When Pd4CuAl3 (P4/mmm) is calculated with r2SCAN, the average QTAIM atomic volume of Pd is 20.2 Å3, the average QTAIM atomic volume of Cu is 11.5 Å3 and the average QTAIM atomic volume of Al is 6.3 Å3.

When Sr2SiSe4 (P21/m) is calculated with r²SCAN+rVV10, the average QTAIM atomic volume of Sr is 19.7 Å3, the average QTAIM atomic volume of Si is 7.8 Å3 and the average QTAIM atomic volume of Se is 36.3 Å3.

When Na2PdP2O7 (C2/c) is calculated with r2SCAN, the average QTAIM atomic volume of Na is 8.4 Å3, the average QTAIM atomic volume of Pd is 20.4 Å3, the average QTAIM atomic volume of P is 2.8 Å3 and the average QTAIM atomic volume of O is 16.0 Å3.

We ran r²SCAN+U+rVV10 on BiMn2Cl8 (P-1) and found that its average QTAIM atomic volume of Bi is 20.0 Å3, its average QTAIM atomic volume of Mn is 10.8 Å3 and its average QTAIM atomic volume of Cl is 29.8 Å3.

We ran r2SCAN on Sr3IrSn3 (C2/m) and found that its average QTAIM atomic volume of Sr is 21.3 Å3, its average QTAIM atomic volume of Ir is 32.0 Å3 and its average QTAIM atomic volume of Sn is 38.6 Å3.

We ran r²SCAN+rVV10 on CaIrF6 (C2/m) and found that its average QTAIM atomic volume of Ca is 12.1 Å3, its average QTAIM atomic volume of Ir is 12.2 Å3 and its average QTAIM atomic volume of F is 13.6 Å3.

We ran r2SCAN on V2NiGe (P21/m) and found that its average QTAIM atomic volume of V is 10.8 Å3, its average QTAIM atomic volume of Ni is 13.2 Å3 and its average QTAIM atomic volume of Ge is 16.2 Å3.

We ran r2SCAN on CaZn3O4 (Cm) and found that its average QTAIM atomic volume of Ca is 12.4 Å3, its average QTAIM atomic volume of Zn is 11.3 Å3 and its average QTAIM atomic volume of O is 14.5 Å3.

When Ta2CrPt9 (P4/mmm) is calculated with r2SCAN, the average QTAIM atomic volume of Ta is 11.6 Å3, the average QTAIM atomic volume of Cr is 10.3 Å3 and the average QTAIM atomic volume of Pt is 16.9 Å3.

We ran r2SCAN on YVRh2Sb2 (Pmn21) and found that its average QTAIM atomic volume of Y is 15.2 Å3, its average QTAIM atomic volume of V is 11.8 Å3, its average QTAIM atomic volume of Rh is 21.8 Å3 and its average QTAIM atomic volume of Sb is 26.4 Å3.

When YNi2Ge (Pnma) is calculated with r2SCAN, the average QTAIM atomic volume of Y is 14.8 Å3, the average QTAIM atomic volume of Ni is 15.4 Å3 and the average QTAIM atomic volume of Ge is 17.2 Å3.

We ran r²SCAN+rVV10 on Bi3In3S8 (R-3m) and found that its average QTAIM atomic volume of Bi is 22.2 Å3, its average QTAIM atomic volume of In is 21.1 Å3 and its average QTAIM atomic volume of S is 30.0 Å3.

When K2HgCl2F2 (Pbam) is calculated with r2SCAN, the average QTAIM atomic volume of K is 19.9 Å3, the average QTAIM atomic volume of Hg is 19.1 Å3, the average QTAIM atomic volume of Cl is 30.4 Å3 and the average QTAIM atomic volume of F is 17.8 Å3.

When C7H19Cl2CuN3 (P-1) is calculated with r²SCAN+rVV10, the average QTAIM atomic volume of N is 10.7 Å3, the average QTAIM atomic volume of H is 5.7 Å3, the average QTAIM atomic volume of Cu is 11.7 Å3, the average QTAIM atomic volume of C is 7.9 Å3 and the average QTAIM atomic volume of Cl is 32.8 Å3.

When TiNb5Pt2 (P-4m2) is calculated with r2SCAN, the average QTAIM atomic volume of Ti is 10.6 Å3, the average QTAIM atomic volume of Nb is 15.6 Å3 and the average QTAIM atomic volume of Pt is 24.0 Å3.

When Ca3PtAu2 (Cmmm) is calculated with r2SCAN, the average QTAIM atomic volume of Ca is 13.3 Å3, the average QTAIM atomic volume of Pt is 31.9 Å3 and the average QTAIM atomic volume of Au is 31.7 Å3.